Compound	Space group	Case	Functional	Remark	Result
gaseous CrBr4	-	name: chromium tetrabromide	binary-encounter-Bethe (BEB) theory on Hartree-Fock orbitals with an ωB97M-V threshold	not checked against measurements; its ionization threshold is unsure; Hartree-Fock's electronic state may differ from DFT's	total electron-impact ionization cross section at 12 eV 0.534 Å²; total electron-impact ionization cross section at 15 eV 3.00 Å²; total electron-impact ionization cross section at 20 eV 7.68 Å²; total electron-impact ionization cross section at 30 eV 13.2 Å²; total electron-impact ionization cross section at 50 eV 17.2 Å²; total electron-impact ionization cross section at 70 eV 17.6 Å²
amorphous multicomponent oxide with In, Ga and Zn cations in a mole ratio of 2:2:1	-	O atom (bonded to 3 In and 1 Ga; 3.73 Å from the defect) at interstitial H (charge -1; as H on metal; nearest metals In at 1.9 Å, In at 2.0 Å, Ga at 2.8 Å, Ga at 3.0 Å and In at 3.3 Å)	LAK on r2SCAN geometries	such values missed their lab check; a learned potential made the glass; usually not the lowest form at this charge	quadrupole coupling C_Q of ¹⁷O 3.56 MHz
aqueous cleavage of the Si-H bond of Si(OSiH3)2(SiH3)-H (a cluster model of silicon's native oxide) by F⁻	-	microsolvated by 3 extra waters, 1 mol/L etchant, associative route	PBE0-D3(BJ)/SMD//B3LYP-D4	this method missed its lab check	Gibbs energy of the reactant complex relative to the separated reactants (25 °C) 31.2 kJ/mol; Gibbs energy of the intermediate relative to the separated reactants (adduct, 25 °C) 29.0 kJ/mol; Gibbs energy of the second transition state relative to the separated reactants (Si-H breaks and H transfer, 25 °C) 65.1 kJ/mol; Gibbs energy of the product complex relative to the separated reactants (25 °C) -47.3 kJ/mol
gas-phase reaction NHCl2 → NCl2 + H	-	-	PBE0-D3(BJ)	-	N-H distance to the leaving ligand in the reactant 1.018 Å; total Wiberg-Mayer bond order to the leaving ligand 0.86; relaxed force constant of the bond that breaks 675 N/m; Bader charge on the leaving ligand in the reactant 0.42 e; electronic dissociation energy to unrelaxed fragments 349 kJ/mol
gas-phase dissociative electron attachment e⁻ + GaMe(NEt2) → Ga(NEt2) + CH3⁻	-	-	PBE0-D3(BJ)//ωB97X-D3(BJ)	not checked against measurements	thermochemical threshold energy at 0 K 1.19 eV
Mo(110) slab, initially bare, with H surface coverage of 28.6 atoms per square nanometre	-	cell area 0.84 nm²	r2SCAN+rVV10	a rebuilt layer, which a real surface needn't reach; from a provisional projection	mean H-Mo ICOHP (added H bonded to 2 Mo) -2.18 eV; mean H-Mo bond order ICOBI (added H bonded to 2 Mo) 0.35
amorphous HfO2 film surface with an areal OH density of 6.7/nm²	-	reaction Hf(NMe2)4 → HfC8H24N4(H)* (in which the surface's O-H bond parts, with what it took from the surface in brackets; Hf(NMe2)4 = tetrakis(dimethylamido)hafnium) at a full inhibitor layer of hexanethiol (bound by HexSH + OH* → C6H13S* + H2O; 4.2 per nm²), surface cell area 1.19 nm², p = 10 Pa	transition-state theory on r2SCAN+rVV10	not checked against measurements; one patch of a glass that a learned potential made; other bonds change too; with estimated vibrations	log10 of the reverse rate constant in s⁻¹ (250 °C) 0.1
amorphous multicomponent oxide with In, Ga and Zn cations in a mole ratio of 1:4:1	-	O atom (of a hydroxyl; neighbours Ga at 1.86 Å (which has 4 O), In at 2.11 Å (5 O); H at 0.994 Å; 0.99 Å from the defect) at interstitial H (charge -1; as a hydroxyl; nearest metals Ga at 2.4 Å, In at 2.4 Å, Ga at 2.6 Å, Ga at 2.7 Å and Ga at 3.3 Å)	LAK on r2SCAN geometries	such values missed their lab check; a learned potential made the glass; metals trap two of the electrons, and in HSE06 such forms are almost never as stable as charge +1; includes a lasting rearrangement of the glass	quadrupole coupling C_Q of ¹⁷O 5.73 MHz; field-gradient asymmetry η 0.66
OH-covered a-SiO2 with 4.1 OH nm⁻²	-	reaction O-H* + O-AlEt2* → (O)2AlEt* + C2H6 (later ligand exchange; following O-H* + AlEt3 → O-AlEt2* + C2H6; the grafted Al is bonded to one O and one OH of the surface), surface supercell of 1.45 nm²	ωB97M-V//r2SCAN+rVV10	not checked against measurements; one patch of a glass that a learned potential made	reaction energy (to the separated products) -0.66 eV; reaction energy (to the adsorbed products, before desorption) -1.18 eV; desorption energy of the gaseous product 0.52 eV
InAs:Si (F-43m, N_Si = 2.8×10²⁰ cm⁻³, 1.56% of As sites)	-	periodic dopant array, charge state q = 0, cell fixed to the undoped r2SCAN+rVV10 lattice, no SOC	r2SCAN meta-GGA	not checked against measurements	Fermi level below the valence band edge (undoped host with as many holes in rigid bands) 0.115 eV; density of states at the Fermi level (undoped host with as many holes in rigid bands) 3.7e+21 per eV per cm³
amorphous multicomponent oxide with In, Ga and Zn cations in a mole ratio of 2:1:2	-	O atom (bonded to 1 In, 1 Ga and 1 Zn; to 2 In, 1 Ga and 1 Zn without the defect; 2.78 Å from the defect) at an O vacancy (charge +2; the missing O was bonded to 1 In and 3 Zn; nearest metals Zn at 1.8 Å, Zn at 2.7 Å, In at 3.1 Å, Zn at 3.5 Å and Ga at 3.6 Å)	HSE06 on r2SCAN geometries	such values missed their lab check; a learned potential made the glass; includes a lasting rearrangement of the glass	quadrupole coupling C_Q of ¹⁷O 2.38 MHz
gaseous SiCl2I2	-	p = 10 Pa, p(N2) = 100 Pa	unimolecular rate theory on CCSD(T)//PBE0-D3(BJ)	the same calculation in ωB97M-V missed its lab check on main-group rates	log10 of an upper bound on the total one-step unimolecular decomposition rate in s⁻¹ (100 °C) -24.0; log10 of an upper bound on the total one-step unimolecular decomposition rate in s⁻¹ (200 °C) -15.9; log10 of an upper bound on the total one-step unimolecular decomposition rate in s⁻¹ (300 °C) -10.8; log10 of an upper bound on the total one-step unimolecular decomposition rate in s⁻¹ (400 °C) -7.3; temperature at which an upper bound on the total one-step unimolecular decomposition rate reaches 0.01 s⁻¹ 660 °C
amorphous multicomponent oxide with In, Ga and Zn cations in a mole ratio of 10:1:1	-	In atom (with a share of the trapped electrons; neighbours O at 2.15, 2.23 and 2.29 Å; nearest metal Zn at 2.72 Å; 3.75 Å from the defect) at interstitial H (charge -1; as a hydroxyl; nearest metals Zn at 2.5 Å, In at 2.6 Å, In at 2.7 Å, In at 3.4 Å and In at 3.6 Å)	r2SCAN ΔSCF	not checked against measurements; a learned potential made the glass; it may ionize in a larger cell; metals trap two of the electrons, and in HSE06 such forms are almost never as stable as charge +1; includes a lasting rearrangement of the glass; without the cell's charged background, about 0.2 eV higher per unit of positive charge	core-level In 3d binding-energy shift (relative to its element's mean in the defect-free film) -0.48 eV
c-silicon	-	Ti_i center	DD-RSH-CAM	a lower state may be missing; this method missed its lab check	lowest stable charge 0.00 e
interfacial Mn in the Rh(111)/Si3N4(0001) coincidence interface (beta polymorph of Si3N4)	-	substitutional on Rh (0.8 Å from the interface plane, one solute per 1.56 nm²), 25:3 commensurate cells, misorientation 30°, Si3N4 strains 2% and 2%	r2SCAN meta-GGA	not checked against measurements; an idealized interface, with no sites tried inside the Si3N4	segregation energy from a substitutional site in bulk Rh (negative if bound) -0.34 eV
amorphous multicomponent oxide with In, Ga and Zn cations in a mole ratio of 2:1:1	-	O atom (bonded to 3 In; 3.16 Å from the defect) at interstitial H (charge -1; as a hydroxyl; nearest metals In at 2.5 Å, In at 2.7 Å, Zn at 2.8 Å, Zn at 2.8 Å and In at 2.9 Å)	r2SCAN meta-GGA	not checked against measurements; a learned potential made the glass; the structure isn't a minimum in HSE06; metals trap two of the electrons, and in HSE06 such forms are almost never as stable as charge +1; includes a lasting rearrangement of the glass; without the cell's charged background, about 0.2 eV higher per unit of positive charge; with the core hole its sign may differ	initial-state O 1s binding-energy shift (relative to its element's mean in the defect-free film) -0.28 eV; initial-state O 1s binding-energy shift (relative to the same atom without the defect) -0.01 eV
Ti2Rh6B	Fm-3m	r2SCAN structure	HSE06 hybrid DFT	-	product ρλ of resistivity and mean free path (constant mean free path) 11.9 ×10⁻¹⁶ Ω m²
single Fe atom on suspended h-BN monolayer containing one Stone-Wales (5-7-7-5) defect	-	binding site reached from above the sheet	r2SCAN+rVV10	this method missed its lab check; the atom heals the defect	height above the sheet's mid-plane 1.87 Å
the MnP-type NiSi(010) / 3.5 O atoms per nm² / MnP-type NiSi(010) junction	-	listed from the bottom up, close-packed rows parallel	r2SCAN meta-GGA	this method missed its lab check; an idealized interface; the parted faces rebuild; a lower structure may exist	work of separation (at the weakest cut) 2.79 J/m²
boron carbide	Cm, #8	Ti_i center	r2SCAN with HSE06 band edges	a lower state may be missing	lowest stable charge -2 e
amorphous multicomponent oxide with In, Ga and Zn cations in a mole ratio of 2:3:1	-	Ga atom (bonded to 4 O; to 5 O without the defect; 2.44 Å from the defect) at an O vacancy holding one H (charge +1; as H on metal; the missing O was bonded to 1 In and 2 Ga; nearest metals Ga at 2.0 Å, In at 2.0 Å, Ga at 2.4 Å, Ga at 3.5 Å and Zn at 3.5 Å)	r2SCAN meta-GGA	not checked against measurements; a learned potential made the glass; without the cell's charged background, about 0.2 eV higher per unit of positive charge; with the core hole its sign may differ	initial-state Ga 1s binding-energy shift (relative to its element's mean in the defect-free film) -0.18 eV; initial-state Ga 1s binding-energy shift (relative to the same atom without the defect) 0.27 eV
4H-SiC(000-1):H surface	-	neutral O atom on C's site, simulation cell of area 0.98 nm²	HSE06-D3(BJ)//r2SCAN+rVV10	r2SCAN+rVV10 missed its lab check; a state is metallic, and so sensitive to the k-mesh; includes a rearrangement of the surface; its electronic state is in doubt	segregation energy from the fifth atomic layer to the top atomic layer, with that site's H gone to the gas as ½ H2 (negative if favourable) -1.29 eV
Co2HfSi2	I4/mmm, #139	-	r2SCAN + spin-orbit coupling	not checked against measurements	product ρλ of resistivity and mean free path (constant mean free path, along a) 17.3 ×10⁻¹⁶ Ω m²; product ρλ of resistivity and mean free path (constant mean free path, along c) 8.60 ×10⁻¹⁶ Ω m²; product ρλ of resistivity and mean free path (constant mean free path, averaged over directions) 12.9 ×10⁻¹⁶ Ω m²
atomic helium (one atom) on free-standing single-layer graphene with one V_C defect	-	-	RPBE-D3(0) on r2SCAN+rVV10 geometries	r2SCAN+rVV10 missed its lab check on the few such cases measured	adsorption energy (in its physisorption well, negative if bound) -0.023 eV
Cu	Fm-3m	step along [1-12] on the (110) surface, unreconstructed, one layer high, from the vicinal (5 3 -1) surface with terraces 4.1 Å wide	LDA on rescaled PBEsol geometries	the same calculation in r2SCAN+rVV10 missed its lab check	step formation energy per period 184 meV; step formation energy per length 42.5 meV/Å
zinc-blende GeSi	F-43m	Se on Ge's site, ordered model, charge +1, 1 unpaired electron, no free-carrier scattering	HSE06 (partly with r2SCAN force constants) + T-matrix and Boltzmann transport	the same calculation in r2SCAN missed its lab check on dopants that give free carriers; leaves out scattering by the defect's spin or reorientation; from a small supercell, whose images affect the defect strongly; the real, disordered material conducts heat much less well	threshold defect concentration (lowering the lattice thermal conductivity at 300 K by 10%) 1.6e+18 cm⁻³; threshold defect concentration (lowering the lattice thermal conductivity at 300 K by 50%) 3.1e+19 cm⁻³
NiSi2	Fm-3m	-	r2SCAN + defect scattering theory	not checked against measurements; the real crystal may never be dilute in its defects	residual resistivity per at.% of excess Si (dilute limit, with Ni vacancy as the compensating defect) 26.5 μΩ cm
amorphous InGaZnO4 (cooled at 270 K/ps)	-	Zn atom (bonded to 4 O and 1 H; to 5 O without the defect; 1.80 Å from the defect) at an O vacancy holding one H (charge +1; as H on metal; the missing O was bonded to 2 In, 1 Ga and 1 Zn; nearest metals In at 2.0 Å, Zn at 2.2 Å, In at 2.8 Å, Ga at 3.3 Å and Ga at 3.5 Å)	HSE06 on r2SCAN geometries	such values missed their lab check; a learned potential made the glass; includes a lasting rearrangement of the glass	quadrupole coupling C_Q of ⁶⁷Zn -12.8 MHz
free-standing slab model of the anatase (I41/amd) TiO2 (101) surface containing 4 cation layers	-	2×1 slab model with a 39 Å² cross section, 2 H2O added to each of its two faces	LDA on r2SCAN+rVV10 geometries	not checked against measurements; sensitive to the arrangement of H	magnitude of the difference between its faces' vacuum levels 0.01 eV
hafnium	P6_3/mmc, #194	O diffusing interstitially, fast-diffusion direction, almost isotropic	RPBE + harmonic transition-state theory on rescaled r2SCAN geometries and vibrations	the same calculation in r2SCAN missed its lab check on diffusivities	log10 of the diffusivity in m²/s (100 °C) -31.5; log10 of the diffusivity in m²/s (400 °C) -20.2; log10 of the diffusivity in m²/s (800 °C) -15.0; activation energy of diffusion (Arrhenius slope at 400 °C) 1.88 eV; log10 of the diffusion prefactor D0 in m²/s (400 °C) -6.2
SiO2 on Si(001) under 1.5% biaxial compression	-	Si dangling bond (backed by three Si, a centre of the Pb family) (charge 0; spin moment 1 μB; 0.9 Å into the Si from the interface; nearest its centre are Si at 0.0 Å, Si at 2.3 Å and Si at 2.3 Å) in a stack	PBEsol on HSE06 geometries	atoms' shifts narrowly missed their lab check; one small model of the interface	initial-state Si 2p binding-energy shift caused by the defect (one atom 4.0 Å from the defect's centre) -0.02 eV; initial-state O 1s binding-energy shift caused by the defect (mean over 2 atoms 4.1 Å from the defect's centre) -0.01 eV
perovskite SrHfO3 with 1 Ga and 1 Nb both substituting for Hf per 8 formula units	-	most stable of the configurations tested, unstressed P-1 structure	DD-PBE0 on r2SCAN+rVV10 geometries	not checked against measurements	theoretical band gap 5.03 eV